First-principles data

formula & space group & system & functional & remark & result \\
\hline
one tin atom replacing a host atom in the outermost atomic plane of the stepped (321) face of molybdenum & - & - & BEEF-vdW on rescaled rev-vdW-DF2 geometries & the same calculation in rev-vdW-DF2 missed its lab check on pure metals & energy to substitute tin for molybdenum, with solid α-tin and solid molybdenum as reservoirs -1.88 eV; segregation energy ΔE$_{seg}$ referenced to a like site 4.0 Å beneath the surface (negative values favour this site) -2.63 eV \\
gaseous SnCl3(NiPr2) & - & name: trichloro(diisopropylamido)tin & ωB97M-V//ωB97X-D3(BJ) & - & E(anion, optimized) − E(anion, neutral geometry) -1.43 eV \\
4-atom Ag cluster on Ru(0001), with a full layer of H in fcc hollows & - & lowest-energy structure found, unreacted with the surface & DFT (PBEsol) & the same calculation in r2SCAN+rVV10 missed its lab check & energy gain per atom on clustering of isolated adatoms (positive if clustering is favourable) 0.40 eV; E$_{detach}$ (one atom to an isolated adatom) 0.64 eV; excess energy per atom relative to the bulk metal 0.72 eV; average binding energy per atom of the supported cluster, free-atom reference (positive = bound) 2.37 eV; E_2 + E_2 − E$_{N}$ (adsorbed clusters, N the total number of atoms) 1.09 eV \\
(101) surface of α-cristobalite SiO$_{2}$ with a single-silanol density of 4.9 nm⁻² & - & surface O atom (bonded to H, and to C of the adsorbate; donating an H bond to O; 0.5 Å above the adsorbate-free surface's top heavy atom) beside reacted HNCO (turned into CH2NO2 (with OH from the slab, on Si)), adsorbate coverage of 0.61 per nm² & HSE06 ΔSCF on r2SCAN+rVV10 geometries & its lab check passed, but had no case like this; other products may be lower & BE(O 1s) relative to E$_{vac}$ of the surface prior to adsorption (single-line experimental calibration) 539.60 eV; XPS chemical shift of O 1s from the substrate component 1.65 eV \\
amorphous indium gallium zinc oxide with an atomic ratio of In:Ga:Zn = 1:3:2 & - & Zn atom (bonded to 3 O and 1 H; to 4 O without the defect; 1.71 Å from the defect) at an O vacancy holding two H (charge 0; as two H on metals; the missing O was bonded to 2 Ga and 1 Zn; nearest metals Ga at 1.7 Å, Zn at 2.0 Å, Ga at 2.0 Å, Ga at 3.1 Å and In at 3.4 Å) & DFT (r2SCAN) & such values missed their lab check; a learned potential made the glass & zinc-67 quadrupolar coupling C_Q 20.2 MHz; η$_{Q}$ 0.73 \\
the reaction CH3NC(CH3)N* → CH3CNCH3* + N* on Ru/Si-terminated CsCl-type RuSi(110) & - & - & optB88-vdW//rev-vdW-DF2 & the same calculation in rev-vdW-DF2 missed its lab check & activation barrier relative to the adsorbed reactant 0.45 eV \\
thermal atomic layer deposition of rhodium on Rh(111) from alternating pulses of Rh(hfac)(CO)$_{2}$ and CH$_{3}$CH(CH$_{3}$)OH & - & doses: 10 Pa for 2 s then 100 Pa for 10 s, with 5 s purges, hfac: hexafluoroacetylacetonate & a mean-field microkinetic model on RPBE//rev-vdW-DF2 (worse than guessing on published processes) & this model missed its lab check; the model has no sink for the precursor's carbon, so any that stays limits growth; no growth of Rh, with solid C favoured; that may be false, as this functional puts deposition too far uphill & net Rh GPC at 100 °C 0.00 atoms/nm² \\
low-density a-InGaZnO$_{4}$ (ρ = 5.53 g/cm³) & - & Ga atom (bonded to 4 O; 3.11 Å from the defect) at an O vacancy holding two H (charge 0; as two H on metals; the missing O was bonded to 2 In and 2 Zn; nearest metals In at 2.0 Å, Zn at 2.2 Å, In at 2.3 Å, Zn at 2.5 Å and Zn at 3.5 Å) & DFT (r2SCAN) & such values missed their lab check; a learned potential made the glass & NQCC C_Q for Ga-71 20.1 MHz; η$_{Q}$ 0.65 \\
hydroxylated monoclinic HfO$_{2}$ (-111) facet with 2.3 terminal OH and 2.3 μ-OH groups per nm² & - & surface Hf atom (bonded to 6 O, and to Cl of the adsorbate; 2.0 Å below the adsorbate-free surface's top heavy atom; one of 3 alike) beside the adsorbed product of the step O-H* + MoOCl4 → O-MoOCl3* + HCl, adsorbate coverage of 0.76 per nm² & PBEsol ΔSCF on r2SCAN+rVV10 geometries & its lab check passed, but had no case like this; its calibration, in a metal, may not carry over; the product may have lower forms; less sure for a transition metal in a compound & BE(Hf 4f7/2) relative to E$_{vac}$ of the surface prior to adsorption (single-line experimental calibration) 21.17 eV \\
Cr3Si-type Nb$_{3}$Si & - & geometry optimized at the r²SCAN level & HSE06 + Boltzmann transport with a constant mean free path & the same calculation in r2SCAN missed its lab check; the lattice has imaginary phonons at 295 K in one or more functionals & ordinary Hall coefficient R$_{0}$ in the weak-field limit at 295 K (negative for electron-like carriers) 1.59 ×10⁻¹⁰ m³/C \\
P_Si at the (131) twin boundary in C54 TiSi$_{2}$ & - & substituting on the most compressed Si site, one solute atom per 0.73 nm², with a the shortest axis and c the longest & DFT (r2SCAN) & not checked against measurements & segregation energy from substitutional solution in the TiSi$_{2}$ bulk (negative when the solute is bound) 0.04 eV \\
amorphous indium gallium zinc oxide with an atomic ratio of In:Ga:Zn = 2:1:2 & - & Zn atom (bonded to 4 O at 1.91 to 2.06 Å), defect-free, melt-quenched sample 3 & LAK on r2SCAN geometries & such values missed their lab check; a learned potential made the glass & zinc-67 quadrupolar coupling C_Q 20.1 MHz \\
β-Si$_{3}$N$_{4}$(0001) surface with 6.0 OH/nm² and 6.0 NH/nm² & - & ordered monolayer of the silanetriol C12H12O3Si (O-H* + R-Si(OH)3 → O-Si(OH)2R* + H2O, R = biphenyl-4-yl), areal density 2 nm⁻², 1-molecule supercell & rev-vdW-DF2 & the silanes aren't cross-linked & mean number of adsorbate–substrate bonds 1 per molecule; bond distance between the adsorbate Si and the surface O 1.64 Å \\
process e⁻ + InH(NH$_{3}$) → InH⁻ + NH$_{3}$ (DEA, gas phase) & - & - & ωB97M-V//ωB97X-D3(BJ) & not checked against measurements & 0 K thermochemical limit for the reaction 0.10 eV \\
P2 Zr1 & Pnma, no. 62 & after r2SCAN structural relaxation, unit cell with b < a < c & LAK & - & ballistic-limit conductance per cross-sectional area, current crossing the (001) plane 0.0866 ×10¹⁵ S/m²; ballistic-limit conductance per cross-sectional area, current crossing the (100) plane 0.174 ×10¹⁵ S/m²; ballistic-limit conductance per cross-sectional area, current crossing the (010) plane 0.144 ×10¹⁵ S/m²; ballistic-limit conductance per cross-sectional area, current crossing the (110) plane 0.157 ×10¹⁵ S/m²; ballistic-limit conductance per cross-sectional area, current crossing the (101) plane 0.153 ×10¹⁵ S/m²; ballistic-limit conductance per cross-sectional area, current crossing the (011) plane 0.142 ×10¹⁵ S/m² \\
second transition state in the aqueous oxidation of the Ge-Ge bond of GeH2F-GeH3 (a cluster model of germanium) by H2O2 & - & 3 further explicit waters, etchant at 1 mol/L, multistep oxidation; at this point: 2 Ge-O bonds form, Ge-Ge breaks and O-O breaks & B3LYP-D4/C-PCM & - & Ge-Ge bond distance (bond to the leaving group) 2.541 Å; magnitude of the imaginary frequency ν‡ 502 cm-1; interatomic distance r(Ge-O) for the developing bond 3.180 Å; angle between the incoming and leaving groups at the reaction center 96 deg \\